Calculated properties

Q: What does DFT (PBEsol) give for ReC$_2$ (P6$_3$/mmc)?
A: The electronic density of states near the Fermi level (within about 0.2 eV) is 0.397 states/eV per atom, the unscreened plasma energy averaged over polarisation directions is 7.271 eV, the ħω_p,ab is 7.219 eV, the c-axis Drude plasma frequency is 7.375 eV, the orientation-averaged ρλ product is 6.798 10⁻¹⁶ Ω m² and the resistivity–mean free path product in the basal plane is 6.924 10⁻¹⁶ Ω m².

Task: estimate the DFT-LDA result for ZrRuNb2N4 (P-6m2) (on the lattice of ZrTaNb2N4) (remark: doubtful).
Answer: electronic density of states near the Fermi level (within about 0.2 eV) 0.499 states/eV per atom

Task: estimate the DFT (PBE) result for AlB2-type ScB2 (P6/mmm) (+1.6% biaxial strain in the (10-10) plane).
Answer: electronic density of states near the Fermi level (within about 0.2 eV) 0.321 states/eV per atom, ⟨v$_F$⟩ 5.867 10⁵ m/s, E$_{strain}$ 7.649 meV per atom and average in-plane stress (σ$_{xx}$ + σ$_{yy}$)/2 (tensile > 0) 7.272 GPa

In experiments on Pd (Fm-3m), the shear modulus is 43 GPa (polycrystal), the Young's modulus is 123 GPa (polycrystal, conventional grain size), the C11 is 227.1 GPa (cubic, single crystal) and the C12 is 176.04 GPa (single crystal, 300 K).
Q: What does DFT (PBE) give for palladium (Pd)?
A: The electronic density of states near the Fermi level (within about 0.2 eV) is 2.241 states/eV per atom, the ⟨v$_F$⟩ is 2.740 10⁵ m/s, the isotropic shear modulus μ (Hill approximation) is 43.93 GPa, the aggregate Young's modulus Y (VRH) is 121.3 GPa, the single-crystal elastic constant C11 is 202.5 GPa and the single-crystal elastic constant C12 is 153.2 GPa.

Q: What does WC give for PtRu$_3$ (Pmmm)?
A: The electronic density of states near the Fermi level (within about 0.2 eV) is 1.017 states/eV per atom and the ⟨v$_F$⟩ is 4.806 10⁵ m/s.

Q: What does DFT-LDA give for gold (Au) (under 6 GPa)?
A: The electronic density of states near the Fermi level (within about 0.2 eV) is 0.275 states/eV per atom and the ⟨v$_F$⟩ is 13.55 10⁵ m/s.

Task: estimate the DFT (PBEsol) result for TaTiWC$_3$ (I4mm).
Answer: electronic density of states near the Fermi level (within about 0.2 eV) 0.306 states/eV per atom, isotropic shear modulus μ (Hill approximation) 217.1 GPa, aggregate Young's modulus Y (VRH) 534.5 GPa, single-crystal elastic constant C11 627.2 GPa, single-crystal elastic constant C12 267.9 GPa and single-crystal elastic constant C13 123.5 GPa

Q: What does r2SCAN meta-GGA give for TaWMoC2 (R3m)?
A: The electronic density of states near the Fermi level (within about 0.2 eV) is 0.501 states/eV per atom, the unscreened plasma energy averaged over polarisation directions is 4.222 eV, the ħω_p,ab is 4.431 eV, the c-axis Drude plasma frequency is 3.769 eV, the orientation-averaged ρλ product is 11.90 10⁻¹⁶ Ω m² and the resistivity–mean free path product in the basal plane is 10.95 10⁻¹⁶ Ω m².

Task: estimate the WC result for Cu3Au-type HfRh$_3$ (biaxial ε$_∥$ = -3.6%, (001) plane).
Answer: electronic density of states near the Fermi level (within about 0.2 eV) 0.834 states/eV per atom and ⟨v$_F$⟩ 4.610 10⁵ m/s

Q: What does DFT-LDA give for beryllium (Be) (P6$_3$/mmc) (uniaxial strain ∥ [0001]: -1.2%)?
A: The electronic density of states near the Fermi level (within about 0.2 eV) is 0.062 states/eV per atom, the unscreened plasma energy averaged over polarisation directions is 5.809 eV, the ħω_p,ab is 6.210 eV, the c-axis Drude plasma frequency is 4.911 eV, the orientation-averaged ρλ product is 18.30 10⁻¹⁶ Ω m² and the resistivity–mean free path product in the basal plane is 16.45 10⁻¹⁶ Ω m².

Q: What does DFT (PBEsol) give for ordered Ti$_{0.5}$Zr$_{0.5}$Ni (Fm-3m) (at the lattice parameters of TiNi$_2$Al)?
A: The electronic density of states near the Fermi level (within about 0.2 eV) is 1.143 states/eV per atom, the ⟨v$_F$⟩ is 3.576 10⁵ m/s and the largest atomic spin magnetic moment is 0.000 Bohr magnetons.

Task: estimate the DFT (PBEsol) result for ZrTa$_3$C$_4$ (Pmmm).
Answer: electronic density of states near the Fermi level (within about 0.2 eV) 0.319 states/eV per atom, isotropic shear modulus μ (Hill approximation) 222.3 GPa, aggregate Young's modulus Y (VRH) 540.5 GPa, Voigt-Reuss-Hill Poisson ratio ν$_{VRH}$ 0.215, isotropic aggregate V$_P$ 7.007 km s⁻¹ and polycrystalline transverse sound velocity 4.220 km s⁻¹

Task: estimate the r2SCAN meta-GGA result for tetragonal lanthanum dicarbide (biaxial ε$_∥$ = +2%, (001) plane).
Answer: electronic density of states near the Fermi level (within about 0.2 eV) 0.324 states/eV per atom, ⟨v$_F$⟩ 7.577 10⁵ m/s, unscreened plasma energy averaged over polarisation directions 5.756 eV, ħω_p,ab 5.165 eV, c-axis Drude plasma frequency 6.784 eV and orientation-averaged ρλ product 12.76 10⁻¹⁶ Ω m²

Task: estimate the DFT (PBEsol) result for ordered Ta$_{0.5}$Nb$_{0.5}$C (P-4m2).
Answer: electronic density of states near the Fermi level (within about 0.2 eV) 0.420 states/eV per atom, ⟨v$_F$⟩ 6.055 10⁵ m/s, isotropic shear modulus μ (Hill approximation) 75.30 GPa, aggregate Young's modulus Y (VRH) 203.5 GPa, single-crystal elastic constant C11 333.5 GPa and single-crystal elastic constant C12 168.9 GPa

Task: estimate the WC result for TaAl (Pm-3m).
Answer: electronic density of states near the Fermi level (within about 0.2 eV) 0.918 states/eV per atom

Q: What does DFT (PBE) give for LiTiSe$_2$ (P-3m1) (at the lattice parameters of LiTiS$_2$)?
A: The electronic density of states near the Fermi level (within about 0.2 eV) is 0.433 states/eV per atom and the ⟨v$_F$⟩ is 4.506 10⁵ m/s.